Computed values

We ran SCC-DFTB+LJ (tight binding) on C24H18N6 in P-1, #2 ((010) in-plane biaxial strain of +2.4%) and found that its calculated min. direct gap is 0.278 eV.